Within r2SCAN+rVV10, RbTmBr4 [C2/c] is found to have a formation energy of -2.07 eV/atom.

Within optB86b-vdW, Sr2PtAl intermetallic [R3m] is found to have a formation energy of -0.65 eV/atom.

indium tantalum fluoride (InTaF6) [Fm-3m] was studied in r2SCAN+rVV10, where its formation energy equals -3.09 eV/atom.

rubidium sodium chromium oxide (RbNa2CrO4) [I-42m] was studied in r2SCAN+U, where its formation energy equals -1.98 eV/atom.

InSiSe3 [P-31m] was studied in DFT-r2SCAN, where its formation energy equals -0.62 eV/atom.

Within DFT-r2SCAN, MgSO4 [Cmcm] (no spin) is found to have a formation energy of -2.12 eV/atom. Measurements on MgSO4 (Cmcm) find a formation enthalpy of -1284.9 kJ/mol (298 K).

CsHg2 [Imma] was studied in r2SCAN+rVV10, where its formation energy equals -0.28 eV/atom.

radium samarium molybdenum oxide (RaSm2Mo4O16) [C2/c] was studied in DFT-HSE06, where its formation energy equals -2.54 eV/atom.

Y6Ga3O2 [I4/mmm] was studied in r2SCAN+rVV10, where its formation energy equals -1.56 eV/atom.

Within rev-vdW-DF2, ordered InSe0.5S0.5 [P3m1] is found to have a formation energy of -0.41 eV/atom.

Within DFT-HSE06, wurtz-stannite Cu2HgSe4Si is found to have a formation energy of -0.42 eV/atom.

Within DFT-r2SCAN, TiZn3Ga3 [Cmmm] is found to have a formation energy of -0.15 eV/atom.

Within r2SCAN+U, CrSO4·3H2O [Cc] is found to have a formation energy of -1.36 eV/atom.

Ba4LaIn4Bi5 intermetallic [P4nc] was studied in r2SCAN+rVV10, where its formation energy equals -0.89 eV/atom.

Within r2SCAN+rVV10, Ruddlesden-Popper O4Sr2Zr [I4/mmm] is found to have a formation energy of -3.45 eV/atom.

Within DFT-HSE06, Bi2Si2O7 [C2/m] is found to have a formation energy of -2.10 eV/atom.

cementite-type CCr3 was studied in DFT-PBEsol, where its formation energy equals -0.15 eV/atom.

Within DFT-r2SCAN, D022-Ga3Ti is found to have a formation energy of -0.40 eV/atom.

CSiTiV [P-3m1] was studied in DFT-r2SCAN, where its formation energy equals -0.72 eV/atom.

Sc2GeSe4 [Fd-3m] was studied in r2SCANh, where its formation energy equals -1.43 eV/atom.

scandium hafnium nitride (Sc4HfN4) [R-3m] was studied in DFT (LDA), where its formation energy equals -2.06 eV/atom.

L12-ordered NiPt3 was studied in DFT-r2SCAN, where its formation energy equals -0.09 eV/atom.

Within r2SCAN+U+rVV10, nickel oxide (Ni5O8) [R-3m] is found to have a formation energy of -0.88 eV/atom.

barium scandium tungsten oxide (Ba7ScW8O32) [I-4] was studied in B3LYP, where its formation energy equals -2.86 eV/atom.

Within r2SCAN+rVV10, Ru5Rh7 intermetallic [Cmmm] is found to have a formation energy of 0.03 eV/atom.

Fe8Ir [I4/mmm] was studied in DFT-r2SCAN, where its formation energy equals -0.08 eV/atom.

Within DFT-r2SCAN, CsCl-type AgLi is found to have a formation energy of -0.16 eV/atom.

bismuth iron tantalum oxide (Bi12FeTa3O28) [P1] was studied in DFT-r2SCAN, where its formation energy equals -1.73 eV/atom.

Within r2SCANh, As8LiO32Sr3Zr4 [P1] is found to have a formation energy of -2.27 eV/atom.

Within DFT-r2SCAN, 1T-tantalum disulfide is found to have a formation energy of -1.18 eV/atom. When TaS2 (phase not stated) is measured, the formation enthalpy is -84.6 kcal/mol (298 K).

Within r2SCAN+rVV10, Na4P2Se6 [Cmce] is found to have a formation energy of -0.84 eV/atom.

Within DFT-r2SCAN, zirconium cobalt silicide (ZrCo5Si3) [P6_3/m] is found to have a formation energy of -0.52 eV/atom.